otherwise H-terminated Si(001)-2×1, band of the rock of AsH2 bonded to Ge (one mode per cell) at the reacting site after the step AsH3(g) → AsH2* + H* (at the two atoms of one dimer (bare Ge and bare Ge)), 2.4 nm² cell by r2SCAN+rVV10 (remark: the product may have lower forms) => harmonic wavenumber 621 cm-1, harmonic wavenumber with D in place of H 444 cm-1